Calculated properties

Calculations on an In atom (neighbours O at 2.05, 2.15, 2.15, 2.17 and 2.18 Å; nearest metal Ga at 3.07 Å; 3.03 Å from the defect) at an O vacancy holding one H (charge 0; as H on metal; the missing O was bonded to 2 In, 1 Ga and 1 Zn; nearest metals Zn at 2.0 Å, Ga at 2.2 Å, In at 2.6 Å, In at 2.9 Å and Ga at 3.2 Å) in amorphous InGaZnO4 of low density (4.75 g/cm³) with HSE06 on r2SCAN geometries (remark: a learned potential made the glass; this form is never the stable one in HSE06) yield a s-projected atomic spin population (PAW sphere) of 0.002 electrons, a l = 1 projected spin population in the atom's PAW augmentation sphere of -0.001 electrons and a d-orbital spin population in the atom's PAW sphere of 0.000 electrons.